Computed values

Within PET-OMat-S (machine-learned potential), Dy<sub>2</sub>IrRu<sub>3</sub>Si<sub>4</sub> (C222, #21) is found to have an elastic Debye temperature of 395.9 K.
RuGeSi (P4/nmm, #129) was studied in PBEsol, where its formation energy equals -0.35 eV/atom.